Computed values

According to r2SCAN + SOC, holes in AsRuTa (F-43m, cubic) (remark: The undoped crystal's own electrons and holes change the coefficient by 10 μV/K or more up to 10¹⁹ per cm³ at 900 K, and the second set's often at heavier doping and lower temperature too. Those values hang on the gap, and on giving electrons and holes the same relaxation time. r2SCAN usually makes a gap too narrow. HSE06 gives these bands a gap of 1.32 eV) has a Seebeck coefficient at 600 K (doping 1e+18 per cm³) of 690 μV/K, a Seebeck coefficient at 600 K (doping 1e+19 per cm³) of 495 μV/K, a Seebeck coefficient at 600 K (doping 1e+20 per cm³) of 302 μV/K and a Seebeck coefficient at 600 K (doping 1e+21 per cm³) of 136 μV/K.

At the r2SCAN + SOC level, holes in Sc2OSe2 (C2/m) shows a Seebeck coefficient at 600 K (doping 1e+18 per cm³) of 587 μV/K, a Seebeck coefficient at 600 K (doping 1e+19 per cm³) of 391 μV/K, a Seebeck coefficient at 600 K (doping 1e+20 per cm³) of 215 μV/K and a Seebeck coefficient at 600 K (doping 1e+21 per cm³) of 98 μV/K.

At the r2SCAN + SOC level, holes in Ag2F8Zn3 (C2/m, monoclinic) (remark: The holes are so heavy that they may hop rather than move in bands, which the calculation assumes) shows a Seebeck coefficient at 600 K (doping 1e+18 per cm³) of 830 μV/K, a Seebeck coefficient at 600 K (doping 1e+19 per cm³) of 631 μV/K, a Seebeck coefficient at 600 K (doping 1e+20 per cm³) of 433 μV/K and a Seebeck coefficient at 600 K (doping 1e+21 per cm³) of 233 μV/K.

According to HSE06 + SOC, holes in F6Mg2Zn (Pnnm, orthorhombic) (remark: The holes are so heavy that they may hop rather than move in bands, which the calculation assumes) has a Seebeck coefficient at 600 K (doping 1e+18 per cm³) of 837 μV/K, a Seebeck coefficient at 600 K (doping 1e+19 per cm³) of 638 μV/K, a Seebeck coefficient at 600 K (doping 1e+20 per cm³) of 440 μV/K and a Seebeck coefficient at 600 K (doping 1e+21 per cm³) of 239 μV/K.

According to r2SCAN + SOC, holes in O12WY6 (R-3, rhombohedral) has a Seebeck coefficient at 600 K (doping 1e+18 per cm³) of 823 μV/K, a Seebeck coefficient at 600 K (doping 1e+19 per cm³) of 624 μV/K, a Seebeck coefficient at 600 K (doping 1e+20 per cm³) of 426 μV/K and a Seebeck coefficient at 600 K (doping 1e+21 per cm³) of 227 μV/K.

According to r2SCAN + SOC, holes in GaO3Sc (R-3, rhombohedral) has a Seebeck coefficient at 600 K (doping 1e+18 per cm³) of 859 μV/K, a Seebeck coefficient at 600 K (doping 1e+19 per cm³) of 660 μV/K, a Seebeck coefficient at 600 K (doping 1e+20 per cm³) of 462 μV/K and a Seebeck coefficient at 600 K (doping 1e+21 per cm³) of 265 μV/K.

At the r2SCAN + SOC level, conduction electrons in AgCs2NbS4 (Fddd, orthorhombic) shows a Seebeck coefficient at 600 K (doping 1e+18 per cm³) of -761 μV/K, a Seebeck coefficient at 600 K (doping 1e+19 per cm³) of -562 μV/K, a Seebeck coefficient at 600 K (doping 1e+20 per cm³) of -364 μV/K and a Seebeck coefficient at 600 K (doping 1e+21 per cm³) of -171 μV/K.

According to r2SCAN + SOC, holes in MgZn3O4 (Cm) has a Seebeck coefficient at 600 K (doping 1e+18 per cm³) of 764 μV/K, a Seebeck coefficient at 600 K (doping 1e+19 per cm³) of 566 μV/K, a Seebeck coefficient at 600 K (doping 1e+20 per cm³) of 370 μV/K and a Seebeck coefficient at 600 K (doping 1e+21 per cm³) of 190 μV/K.

According to HSE06 + SOC, holes in CdMgS2 (P3m1, trigonal) has a Seebeck coefficient at 600 K (doping 1e+18 per cm³) of 687 μV/K, a Seebeck coefficient at 600 K (doping 1e+19 per cm³) of 489 μV/K, a Seebeck coefficient at 600 K (doping 1e+20 per cm³) of 294 μV/K and a Seebeck coefficient at 600 K (doping 1e+21 per cm³) of 120 μV/K.

At the r2SCAN + SOC level, conduction electrons in Cs3H5Pd (P4/mbm, tetragonal) shows a Seebeck coefficient at 600 K (doping 1e+18 per cm³) of -655 μV/K, a Seebeck coefficient at 600 K (doping 1e+19 per cm³) of -457 μV/K, a Seebeck coefficient at 600 K (doping 1e+20 per cm³) of -265 μV/K and a Seebeck coefficient at 600 K (doping 1e+21 per cm³) of -108 μV/K.

At the r2SCAN + SOC level, holes in GaInSSe3Zn (P1, triclinic) shows a Seebeck coefficient at 600 K (doping 1e+18 per cm³) of 662 μV/K, a Seebeck coefficient at 600 K (doping 1e+19 per cm³) of 465 μV/K, a Seebeck coefficient at 600 K (doping 1e+20 per cm³) of 280 μV/K and a Seebeck coefficient at 600 K (doping 1e+21 per cm³) of 127 μV/K.

At the r2SCAN + SOC level, electrons in AsTeSe3 (P21/m) (remark: The undoped crystal's own electrons and holes change the coefficient by 10 μV/K or more up to 10²¹ per cm³ at 300 K, up to 10²¹ at 600 K and up to 10²¹ at 900 K, and the second set's often at heavier doping and lower temperature too. Those values, of which some even have their sign reversed, hang on the overlap, and on giving electrons and holes the same relaxation time. r2SCAN can close a real gap. HSE06 gives these bands no gap) shows a Seebeck coefficient at 600 K (doping 1e+18 per cm³) of 1 μV/K, a Seebeck coefficient at 600 K (doping 1e+19 per cm³) of 1 μV/K, a Seebeck coefficient at 600 K (doping 1e+20 per cm³) of 1 μV/K and a Seebeck coefficient at 600 K (doping 1e+21 per cm³) of 2 μV/K.